Computed values

compound & case & functional & remark & N solution energy E_sol (NH₃ as source, H₂O as by-product) [eV per N] \\
\hline
free-standing ZrO₂ slab (parent phase: polar orthorhombic Pca21, orientation: (111), cation layers: 6) & polar axis c, with 1 × (OH⁻ added on the positive face and H⁺ added on the negative face), doped with 2 N for O and 1 O vacancy per 46 Å² cell, dopants in the outermost cation layer at the polarization's positive face & r²SCAN+rVV10 & not checked against measurements; includes a lasting rearrangement of the host & 2.151 \\